Computed values

Bi substituting for P at the P core of a 30° Shockley partial in InP [F-43m] (Burgers vector 1/6⟨112⟩, line along ⟨110⟩, glide plane (111), core structure: glide set, with its core atoms paired along the line, one defect per 16.7 Å of line) was studied in HSE06 on r2SCAN geometries (remark: not checked against measurements), where its equilibrium charge state q at the dislocation core for E_F = E_VBM + E_g/2 equals 0.00 e, its most stable charge state in the bulk with the Fermi level at mid-gap equals 0.00 e and its ε(0/-2) − E_VBM,bulk at the core equals 1.25 eV. An O atom (bonded to 2 In and 2 Ga; 3.07 Å from the defect) at an O vacancy (charge 0; the missing O was bonded to 4 In; nearest metals In at 1.8 Å, In at 2.1 Å, In at 2.3 Å, In at 2.7 Å and Ga at 3.7 Å) in amorphous In-Ga oxide (In:Ga = 2:1) was studied in r²SCAN (remark: such values missed their lab check; a learned potential made the glass), where its NQCC C_Q for ¹⁷O equals 3.19 MHz and its asymmetry η_Q of the quadrupole coupling tensor equals 0.84. diffusion of the pair of substitutional Si and a vacancy on Al sites along the coincidence interface of Al3Sc(111) with O-terminated α-quartz SiO2(0001) (lattices matched 3:4 by surface cells, in-plane rotation 30°, SiO₂ lattice strained to fit by 1.7% and 1.7%) was studied in r²SCAN (remark: this method missed its lab check; an idealized interface; a lower structure may exist), where its defect segregation energy, E_seg, from the Al₃Sc bulk to the boundary (negative for attraction) equals -2.14 eV. The Al_Mo–S_Mo defect pair in Mo [Im-3m] (108-site cell, d_pair = 4.62 Å, site-to-site distance 4.46 Å, 2 host neighbors in common) was studied in RPBE on rescaled r2SCAN geometries (remark: the same calculation in r2SCAN missed its lab check on indium's pairs in Cu and Ag; may not be converged with the k-mesh), where its binding energy E_b (positive values indicate an attractive interaction) equals -0.018 eV.